Calculated properties

Compound; System; Theory; Remark; r_min from Br to the host [Å]; CN(Br)
additional Br atom in a-TiSi; average of cells, highest saddle of the minimax percolating path; r²SCAN; a learned potential made the glass; 2.42; 6.3